| compound | system | method | remark | stable charge state across the a-In2O3 band gap [e] |
|---|---|---|---|---|
| O vacancy with 2 added H atoms near the amorphous HfO2/amorphous In2O3 interface | a-In2O3 side of interface 1, d = 6.5 Å | TASK | one site in one model; shallow levels aren't counted; the passivant doesn't stay bonded at the defect; a nearby site is lower; a lower state of another sort isn't counted; includes a wider rearrangement of the stack | 4 |